Calculations on RhAl (CsCl prototype), Σ5 (310)[001] symmetric tilt GB, Ni on Al site (segregation site: most open Al, boundary area per solute atom = 0.84 nm²) with r2SCAN (remark: not checked against measurements) yield a segregation energy E_seg (zero: solute substituting in bulk RhAl, negative: bound) of 0.22 eV.